Calculated properties

P42/nmc tetragonal HfO2, Ho on 6.25% of cation sites, compensating O vacancies on 1.56% of O sites, σ = 0, single SQS configuration, Hf30Ho2O63
functional: DFT-PBEsol
remark: the same calculation in r2SCAN+rVV10 missed its lab check
energy relative to the polar Pca21 phase: 37.7 meV per formula unit

copper (Cu) (Fm-3m), brittle cleavage along a (111) sheet of S solutes occupying Cu lattice sites, S coverage 6.03 atoms nm⁻² or 1 per 3 primitive 1×1 cells, no net cell charge, cleavage through a 2.06 Å interlayer gap
functional: RPBE on rescaled r²SCAN geometries
remark: the same calculation in r2SCAN missed its lab check
change in the relaxed work of separation per S atom (its segregation energy from the crystal to the new surface, negative if it embrittles): -1.34 eV
relative change in the relaxed work of separation (from the pure crystal's): -55.1 %

solid In(C7H13N2)(Me)2 (C7H13N2 has SMILES CN=C(C)C=C(C)[N-]C), molecular crystal, space group P21212, hypothetical packing copied from the Al analogue
functional: r²SCAN-D4//rev-vdW-DF2
remark: the same calculation in rev-vdW-DF2 missed its lab check on differences between like compounds; melting and decomposition are ignored; this method overstates metal-organics' vapor pressures, on average over tenfold; the real compound may be bridged, and far less volatile; a very soft mode may overstate the entropy and pressure
log10 of the vapor pressure in Pa (25 °C): 0.9

Zn4SeS3 (P-43m), zinc-site boron, ordered phase of the alloy
functional: r²SCAN with HSE06 band edges
remark: this method missed its lab check on levels
zero phonon line (hole capture at charge -1): 2.83 eV
relaxation energy (hole capture at charge -1): 1.43 eV
mean phonon energy (hole capture at charge -1): 32 meV
classical barrier to nonradiative capture (hole capture at charge -1): 0.34 eV
emission width at 300 K (hole capture at charge -1): 0.68 eV